DFT results

| Compound | Space group | Functional | Calculated bandgap energy [eV] |
|---|---|---|---|
| Li4Cu2SbAsS8 | P-4 | an optimally tuned hybrid with spin-orbit coupling | 2.56 |